{"formula": "Sc3PtGa5(10-10) surface", "sg": "P-62m, hexagonal", "case": "11.4 Å thin film", "xc": "HSEsol", "E_vac − EF [eV]": 3.88}
{"formula": "NiAlNO(101) surface", "sg": "P4/nmm, tetragonal", "case": "12.5 Å thin film", "xc": "DFT-LDA", "N(E) within ~0.2 eV of EF [states/eV per atom]": 0.300}
{"formula": "SnGeO3", "sg": "P2_1/c, monoclinic", "case": "free-standing 2D crystal, 2-layer stack", "xc": "DFT-LDA", "directional harmonic mean hole mass ⟨1/mh*⟩⁻¹ [m₀]": 1.058}
{"formula": "SrCaScCuO6", "sg": "F-43m, cubic", "xc": "r2SCAN meta-GGA", "density ρ [g/cm³]": 4.691, "average nearest-neighbor distance [Å]": 2.052, "cell parameter a [Å]": 7.777, "average bond length from Sr to its 12 closest atoms [Å]": 2.751, "average bond length from Ca to its 12 closest atoms [Å]": 2.751}
{"formula": "Cd2OSe", "sg": "Cmc2_1, orthorhombic", "xc": "r²SCAN+D3(BJ)-ATM", "remark": "doubtful: it includes the strain energy of another functional's geometry", "ΔHf [eV per atom]": -0.90}
{"formula": "ordered Cd0.8Hg0.2S0.8Se0.2(11-20) surface", "sg": "R3m, rhombohedral", "case": "8.3 Å thin film", "xc": "HISS+SOC", "calculated band-gap energy [eV]": 2.64}
{"formula": "BaMnP2S8(10-10) surface", "sg": "P-3, trigonal", "case": "10.0 Å thin film", "xc": "HSE06 hybrid DFT", "calculated band-gap energy [eV]": 1.43}
{"formula": "enargite-type copper(I) tetrathiophosphate", "xc": "r²SCANh", "calculated max. energy gap near EF [eV]": 2.067, "calculated electronic gap between occupied and empty levels [eV]": 2.067}
{"formula": "SnGeS3", "sg": "P2_1/c, monoclinic", "case": "free-standing 2D crystal, 1 monolayer", "xc": "sX-LDA", "electron affinity (EA) [eV]": 3.79}
{"formula": "SrY4Se5", "sg": "R-3m, rhombohedral", "xc": "DFT-LDA", "N(E) within ~0.4 eV of EF [states/eV per atom]": 0.424}
{"formula": "Na4GaI5", "sg": "C2/m", "case": "(100) surface, 6.6 Å film", "xc": "HISS", "remark": "doubtful: it includes the strain energy of another functional's geometry", "surface energy γ [J/m^2]": 0.29}
{"formula": "YO (yttrium(II) oxide)", "sg": "R-3m, rhombohedral", "case": "(11-20) slab, 10.7 Å thin film", "xc": "GGA-PBEsol", "surface energy γ [J/m^2]": 1.05}